Computed values

formula, space group, case, method, remark, result
AlCl₃, -, ultrathin sheet, GGA-PBEsol, -, calculated band gap E_g 5.41 eV
TiTaNbC3, I4mm, -, GGA-PBE, -, density of states N(E) averaged over approximately E_F ± 0.2 eV 0.319 states/eV per atom
AlGa₃N₄, P3m1, -, GGA-PBEsol, -, elastic modulus C33 380.4 GPa; elastic modulus C44 94.15 GPa; ν (Hill average) 0.260; empirically estimated Vickers hardness 16.54 GPa; polycrystalline P-wave velocity 7.883 km/s; shear sound speed (polycrystalline) 4.487 km/s
SiGe, P3m1, under 2 GPa pressure, Tersoff (force field), -, lowest optical phonon frequency at Γ (imaginary shown as negative) 78.83 cm^-1
Tl3AsSe2S, Cm, -, GGA-PBEsol, -, lattice parameter a 7.271 angstrom; b-axis length 9.585 angstrom; c-axis length 6.086 angstrom; crystal density 7.699 g/cm^3; mean nearest-neighbour distance 2.650 angstrom; cell angle beta (conventional cell) 116.8 °
Pb₃Hf₂SnO₉, Cm, -, GGA-PBEsol, doubtful, effective mass of electrons 0.35 m0
SiSeI₂, C2/m, -, GGA-PBE, doubtful: it includes the strain energy of another functional's geometry, E_form -0.02 eV/atom
SnSi₃O₈, C2, "(001) in-plane biaxial strain of +3%, no out-of-plane cell relaxation", MACE-MPA-0 (machine-learned potential), -, average in-plane stress (σ_xx + σ_yy)/2 (tensile > 0) 2.928 GPa
SnSi₃Ge₄, P4̄m2, -, GGA-PBE, -, volume per atom 23.7 Å^3/atom
PbAl2SnO6, R3, -, GGA-PBE, -, lattice parameter a 5.314 angstrom; c-axis length 13.86 angstrom; crystal density 6.990 g/cm^3; mean nearest-neighbour distance 1.987 angstrom
Ga2Al3P5, I-4m2, at 6 GPa, GGA-PBE, -, lattice parameter a 3.813 angstrom; c-axis length 26.89 angstrom; crystal density 3.187 g/cm^3; mean nearest-neighbour distance 2.332 angstrom
V₃NbC₄, Cmmm, -, PET-OMat-S (machine-learned potential), -, volume per atom 9.7 Å^3/atom
SnSi₃CGe₃, Amm2, uniaxially strained by +1% along [010], PW91+SOC, -, density of states N(E) averaged over approximately E_F ± 0.2 eV 0.242 states/eV per atom
Se₃As₂S₁₁, P1̄, "+1.6% strain along the [001] axis, no transverse cell relaxation", PBE+D3(BJ), -, mean nearest-neighbour distance 2.194 angstrom; shortest As–neighbor distance in the first coordination shell 2.139 angstrom; longest As–X distance (X = first-shell neighbor) 2.264 angstrom
Sn2CGe, Pmn21, at 2 GPa, GGA-PBEsol, -, volume per atom 20.9 Å^3/atom
CsCl-type LiPd, Pm-3m, -, GGA-PBEsol, -, density of states N(E) averaged over approximately E_F ± 0.2 eV 0.344 states/eV per atom; mean carrier speed at the Fermi energy 7.377 10⁵ m/s
YSc₃AlN₅, Imm2, -, GGA-PBEsol, -, volume per atom 11.3 Å^3/atom
Si2GeSn, Pmm2, +3% shear strain between [100] and [001], GFN1-xTB (tight binding), without LO-TO splitting, highest phonon wavenumber at q = 0 (without LO–TO splitting) 458 cm^-1
Sn₂Si₃Ge₅, I4̄m2, -, MS2, -, effective mass of electrons 0.23 m0
Ni₂TlS₂, I4/mmm, -, vdW-DF-cx, doubtful: it includes the strain energy of another functional's geometry, E_form -0.46 eV/atom
NiCoAl, F-43m, -1.5% biaxial strain in the (001) plane, GGA-PBE, -, crystal density 5.850 g/cm^3; mean nearest-neighbour distance 2.372 angstrom; shortest Ni–neighbor distance in the first coordination shell 2.372 angstrom; longest Ni–X distance (X = first-shell neighbor) 2.372 angstrom; out-of-plane strain ε_⊥ for the (001) orientation 2.178 %
CsH₂AsO₄, P2₁/m, uniaxially strained by -0.5% along [100], GGA-PBE, -, longest Cs–X distance (X = first-shell neighbor) 3.765 angstrom; average transverse strain 0.102 %
ScBN₂, P3m1, -, GGA-PBE, -, harmonic mean of the directional hole effective masses 0.683 m0
Li₄AgF₅, I4/mmm, -, GGA-PBE, -, effective mass of electrons 0.85 m0